Compound; Symmetry; Case; Functional; Remark; Result
Cd3S2Te; #8; Cm configuration; MACE-MPA-0+D3(BJ) (machine-learned potential); -; energy per atom referenced to the Imm2 atomic arrangement 0.000 meV atom⁻¹
Mo2S2SeTe; P21/m; -; PET-OMat-S (machine-learned potential); doubtful: it relaxed to a cell whose proportions differ from the given one's by over 8%; V/N 24.2 A^3/atom